Simulation summary

Compound; Space group; Case; Theory; Remark; Surface energy [J m-2]
strontium tin oxide Sr₂SnO₄; Cmce; (110) face, 13.0 Å thick; WC; -; 1.21
intermetallic Pd₂In; C2/m; (110) face, 3.7 Å thick; BLYP; doubtful: it includes the strain energy of another functional's geometry; 0.73
intermetallic YbPb; P4/mmm; (110) face, 10.0 Å thick; MACE-MPA-0 (machine-learned potential); -; 0.56
silver chloride AgCl; P4₂/mnm; (110) face, 22.5 Å thick; rVV10; doubtful: it includes the strain energy of another functional's geometry; 0.21